Computed values

Q: What does r2SCAN on r2SCAN+rVV10 geometries give for intact adsorbed EtOH on hydroxylated m-HfO2(001) slab with 7.6 bridge-bonded OH per nm² of surface (0.95 nm⁻² coverage)?
A: The shift of the vacuum level by the adsorbate (relative to the adsorbate-free surface) is -0.64 eV.

Task: estimate the r2SCAN result for an O atom (bonded to 3 In and 1 Zn; 3.27 Å from the defect) at an O vacancy with one H 2.1 Å away (charge -1; as H on metal; the missing O was bonded to 3 In; the metals nearest to the vacant site are In at 1.7 Å, In at 1.8 Å, In at 2.2 Å, In at 3.6 Å and In at 3.9 Å) in amorphous indium zinc oxide with an atomic In:Zn ratio of 5:1 (remark: such values missed their lab check; a learned potential made the glass; the structure isn't a minimum in HSE06; metals trap two of the electrons, and in HSE06 such forms are almost never as stable as charge +1).
Answer: quadrupole coupling C_Q of ¹⁷O 1.97 MHz and field-gradient asymmetry η 0.75

Q: What does HSE06 on r2SCAN+rVV10 geometries give for barium-doped Hf0.75Zr0.25O2, monoclinic P21/c polymorph, 3.12% cation-site substitution, 1.56% of O sites vacant as compensation (relaxed lattice parameters and positions (zero stress), one Hf23Zr8BaO63 SQS, no configurational averaging) (remark: not checked against measurements)?
A: The highest filled level relative to the polar Pca21 phase's (aligned at the anions) is 0.05 eV and the lowest empty level relative to the polar Pca21 phase's (aligned at the anions) is 0.11 eV.

Q: What does LAK on r2SCAN geometries give for an O atom (bonded to 2 Ga and 1 Zn at 1.84 to 1.97 Å) in amorphous gallium zinc oxide with an atomic Ga:Zn ratio of 1:2 (no defects, quench #6) (remark: such values missed their lab check; a learned potential made the glass)?
A: The quadrupole coupling C_Q of ¹⁷O is 5.39 MHz.